Simulation summary

hexagonal TaNb3C4 (space group P-6m2), neutral antisite tantalum on the niobium sublattice (site 2 of 2), cell size N_atoms = 32 by PBE -> avg. 1NN radial relaxation around the defect (+ outward, − inward) -0.008 Å, maximum atomic displacement in the host lattice 0.009 Å
rhombohedral Ga3In2Sb5 (space group R3m), neutral vacancy on the antimony sublattice (site 1 of 5), cell size N_atoms = 30 by PBEsol -> avg. 1NN radial relaxation around the defect (+ outward, − inward) -0.581 Å, maximum atomic displacement in the host lattice 0.800 Å
β-Bi2Pd, neutral antisite bismuth on the palladium sublattice, 27-atom supercell at -1.2% (001) epitaxial strain by PBE+D3(BJ) -> avg. 1NN radial relaxation around the defect (+ outward, − inward) 0.145 Å, maximum atomic displacement in the host lattice 0.195 Å
zinc blende ZnS (space group F-43m), neutral vacancy on the sulfur sublattice, cell size N_atoms = 32 by LDA -> avg. 1NN radial relaxation around the defect (+ outward, − inward) -0.349 Å, maximum atomic displacement in the host lattice 0.349 Å
orthorhombic CaAg (space group Cmcm), neutral vacancy on the silver sublattice, cell size N_atoms = 24 by PBEsol -> avg. 1NN radial relaxation around the defect (+ outward, − inward) 0.003 Å, maximum atomic displacement in the host lattice 0.052 Å
trigonal InGa5N6 (space group P3m1), neutral vacancy on the gallium sublattice (site 5 of 5), cell size N_atoms = 36 by PBE -> avg. 1NN radial relaxation around the defect (+ outward, − inward) 0.268 Å, maximum atomic displacement in the host lattice 0.283 Å
MgCdZnO3 (space group P3m1), neutral Mg vacancy, 24-atom cell by PBE -> avg. 1NN radial relaxation around the defect (+ outward, − inward) 0.257 Å, maximum atomic displacement in the host lattice 0.315 Å
trigonal MoVS2Se2 (space group P3m1), neutral vacancy on the selenium sublattice (next to 3 V), cell size N_atoms = 24 by PBE+D3(BJ) -> avg. 1NN radial relaxation around the defect (+ outward, − inward) 0.180 Å, maximum atomic displacement in the host lattice 0.531 Å
monoclinic PtNi3Si4 (space group Pm), neutral antisite platinum on the nickel sublattice (site 3 of 3), cell size N_atoms = 32 by PBEsol -> avg. 1NN radial relaxation around the defect (+ outward, − inward) 0.068 Å, maximum atomic displacement in the host lattice 0.114 Å
rhombohedral ZnCdTe2 (space group R3m), neutral vacancy on the tellurium sublattice (next to 1 Cd and 3 Zn), cell size N_atoms = 28 by PBE -> avg. 1NN radial relaxation around the defect (+ outward, − inward) 0.007 Å, maximum atomic displacement in the host lattice 1.561 Å
chalcopyrite magnesium silicon nitride, neutral antisite magnesium on the silicon sublattice, cell size N_atoms = 32 by PBEsol -> avg. 1NN radial relaxation around the defect (+ outward, − inward) 0.256 Å, maximum atomic displacement in the host lattice 0.265 Å
LaTaO4 (space group Cmc21), neutral O vacancy (site 2 of 4), 24-atom cell by PBEsol -> avg. 1NN radial relaxation around the defect (+ outward, − inward) -0.054 Å, maximum atomic displacement in the host lattice 0.111 Å